DFT results

formula  symmetry  system  method  remark  result  lab value
Li10SiP2Se12  P42mc  -1% [100] uniaxial strain  HSE06  -  calculated minimum direct band gap 2.550 eV; energy relative to the unstrained structure 0.189 meV/atom; uniaxial stress σ (positive in tension) -0.268 GPa  -
Au2ZnSiSe4  Pmn21  -3% [001] uniaxial strain  MACE-MPA-0+D3(BJ) (machine-learned potential)  -  energy relative to the unstrained structure 3.569 meV/atom; uniaxial stress σ (positive in tension) -1.712 GPa  -
Hf3ScP4 (hafnium scandium phosphide)  P3m1  -  PBEsol  -  V/N 17.8 Å^3/atom  -
W3TiSe8 (tungsten titanium selenide)  P-6m2  -  r2SCAN  doubtful: it includes the strain energy of another functional's geometry  formation enthalpy -0.73 eV atom⁻¹  -
AsTe  Fm-3m  -  LDA  -  DOS near E_F (about ±0.2 eV) 0.523 states/eV per atom; ⟨v_F⟩ 15.36 10⁵ m/s  -
Sc2CuAgO4 (scandium copper silver oxide)  P-6m2  -  MACE-MPA-0 (machine-learned potential)  -  bulk modulus 124 GPa  -
ordered Mg0.25Cd0.25Zn0.5S  R3m  -0.75% biaxial strain parallel to (0001)  PBEsol  -  calculated bandgap energy 1.59 eV  -
SbGa3N4  Cm  -  PBEsol  -  calculated bandgap energy 1.05 eV  -
zircon-type LuVO4  -  -  r2SCAN  doubtful  hole eff. mass (directional harmonic avg.) 6.454 m₀  -
Se2Br  C2/m  lattice fixed to that of Se2Cl  rev-vdW-DF2  -  bulk modulus 38 GPa  -
ordered W0.5Mo0.5Se2  P-6m2  P-6m2 ordering, 0% unlike pairs  HSE06+D3  -  length of lattice vector a 3.268 Å; unit-cell edge length c 13.13 Å; density 8.148 g/cm3; avg. NN distance r_NN 2.510 Å  -
C14H14Cl2HgN2O  P-1  P = 3 GPa  HSE06+D3  doubtful  electron band mass 2.44 m₀  -
K2ZrTaO6 (potassium zirconium tantalum oxide)  Fm-3m  +2.25% biaxial strain parallel to (001)  TM  -  DOS near E_F (about ±0.2 eV) 0.546 states/eV per atom  -
Co-Fe-Ni compound Co2FeNi3  P4/mmm  -  PBEsol+DMFT  -  maximum dynamically screened moment of a d shell in the paramagnetic state 2.102 μ_B; maximum short-time (τ = 0) d-shell moment 2.531 μ_B  -
Mn-Ni-Ga compound Mn4NiGa5  P4/mmm  -  PET-OMat-S (machine-learned potential)  -  Voigt–Reuss–Hill shear modulus 61.09 GPa; isotropic Young's modulus in the Voigt–Reuss–Hill (VRH) scheme 153.2 GPa; C11 200.5 GPa; C12 30.41 GPa; C13 81.04 GPa; C33 148.4 GPa  -
hexagonal CuS  -  -  r2SCAN  -  length of lattice vector a 3.773 Å; unit-cell edge length c 16.34 Å; density 4.727 g/cm3; avg. NN distance r_NN 2.187 Å  a = 3.792, c = 16.34 Å (covellite, 298 K, X-ray diffraction), density 4.6 g/cm³ (288 to 298 K)
CaNbB4 (calcium niobium boride)  P6/mmm  -  TM  -  V/N 10.3 Å^3/atom  -
ZrNb2Ti3Ge2Si  Amm2  +2.4% biaxial strain in the (010) plane, other dimensions held  PBEsol  -  DOS near E_F (about ±0.2 eV) 0.366 states/eV per atom; energy relative to the unstrained structure 20.68 meV/atom; average in-plane stress (tensile positive) 8.049 GPa  -
Y-Lu-Sc-Pd compound YLu2Sc3Pd6  Immm  -0.5% [001] uniaxial strain  HISS  -  calculated bandgap energy 0.00 eV  -
Cu2HgGeSe2Te2  C2  -  PBEsol  -  formation enthalpy -0.15 eV atom⁻¹  -
C18H12P4  P-1  -  HSE06+D3(BJ)  -  electron band mass 1.09 m₀  -
Pb3CdTe4 (lead cadmium telluride)  R-3m  -  HSE06  -  V/N 32.8 Å^3/atom  -
CaSc2O4 (calcium scandium oxide)  Fd-3m  -  HSE06  -  calculated minimum direct band gap 5.810 eV; Voigt–Reuss–Hill shear modulus 55.58 GPa; isotropic Young's modulus in the Voigt–Reuss–Hill (VRH) scheme 147.9 GPa; C11 188.1 GPa; C12 124.3 GPa; C44 80.62 GPa  -
RhPdAs (rhodium palladium arsenide)  P-62m  -  r2SCAN  -  V/N 14.9 Å^3/atom  -
Ca2LaLuCu2Se6  Pm  -  HSE06  -  calculated bandgap energy 1.42 eV  -
C4H12F4O2S2Sn2  P-1  P = 4.5 GPa  r²SCAN+D3(BJ)  -  frequency of the lowest Γ-point optical mode (negative values denote imaginary frequencies) 68.80 cm⁻¹  -
Y-Ru-Al compound Y3Ru2Al  P4/mmm  lattice fixed to that of Y3Ru2In  HSE06  -  bulk modulus 77 GPa  -
SnH3Br  Cmc21  -  LDA  -  formation enthalpy -0.16 eV atom⁻¹  -
Rh-Ni-Pt compound Rh6NiPt  Cmmm  -  HSE03  -  calculated bandgap energy 0.00 eV  -
MgLa2SnO6  R-3  -  mBEEF  -  V/N 13.0 Å^3/atom  -
Sn2GeSe3  C2/m  chemically ordered, C2/m  vdW-DF-cx  doubtful: it includes the strain energy of another functional's geometry  formation enthalpy -0.42 eV atom⁻¹  -
Ca3SrTa2O9 (calcium strontium tantalum oxide)  P-3m1  -  HSE06+BSE  -  refractive index at 589 nm including excitonic effects 1.999  -